DFT results

According to r2SCAN+rVV10, SiF2 adsorbed on the clean α-Al2O3(0001) surface (coverage 0.73 per nm², reacted: split into Si (on O) and 2 × F (on Al), 2 Si-F bonds opened) (remark: not checked against measurements; other products may be lower) has an energy change on reactive adsorption of the gas-phase molecule (negative if exothermic) of -3.72 eV.